First-principles data

* NbPtZn (No. 187): vdW-DF3-opt1 formation enthalpy -0.51 eV per atom
* BaRh2Cu3 (No. 191): r2SCAN+SOC density of states within about 0.2 eV of the Fermi energy 0.761 states/eV per atom